Calculated properties

Task: estimate the rev-vdW-DF2 result for defect chalcopyrite cadmium aluminum selenide.
Answer: formation energy -0.82 eV per atom